Simulation summary

r²SCAN+rVV10//rev-vdW-DF2 gives the reaction CH3* → CH2* + H* on Al/Rh-terminated RhAl(110) precovered with 7.9 CH3 per nm² (1.01 nm² cell) (remark: the same calculation in rev-vdW-DF2 missed its lab check on clean surfaces' barriers) an E$_{TS}$ − E$_{IS}$, with the adsorbed reactant as initial state of 0.86 eV, a reverse activation barrier from the separately adsorbed products of 0.78 eV and a transition-state destabilization relative to the clean surface, both energies referenced to the gas (positive = less stable) of 0.95 eV.
optB88-vdW//rev-vdW-DF2 predicts that CH$_2$NCH$_2$* → CH$_2$NCH* + H* on Pt(111) (remark: the same calculation in rev-vdW-DF2 missed its lab check) has an E$_{TS}$ − E$_{IS}$, with the adsorbed reactant as initial state of 0.87 eV.
rev-vdW-DF2 gives the reaction Al(iPr-amd)(C2H5)2* → Al(iPr-amd)(C2H5)* + C2H5* on Al/Cu-terminated η2-CuAl(001) (axes b < c < a) (iPr-amd: N,N'-diisopropylacetamidinate) (remark: this method missed its lab check; the barrier may be too low, as DFT didn't follow the whole path) an E$_{TS}$ − E$_{IS}$, with the adsorbed reactant as initial state of 0.12 eV and a TS energy vs. gas-phase reactant of -1.13 eV.
rev-vdW-DF2 predicts that the elementary step SiH$_3$N(CH$_3$)$_2$* → N(CH$_3$)$_2$* + SiH$_3$* over the Si termination of CoSi$_2$(111) in the presence of preadsorbed cobalt (5.4 atoms/nm²) (1.12 nm² cell) (remark: this method missed its lab check on clean surfaces' barriers; an adsorbed state may be short-lived; it may split as it lands) has an E$_{TS}$ − E$_{IS}$, with the adsorbed reactant as initial state of 1.40 eV.